Simulation summary

compound & space group & case & functional & theoretical band gap E$_g$ [eV] \\
\hline
Ta$_4$Cr$_3$ & P6/mmm & - & HISS+SOC & 0.0 \\
InGa$_3$PSb$_3$ & Amm2 & lattice fixed to that of InGa$_3$PAs$_3$ & DFT-PBEsol & 0.0 \\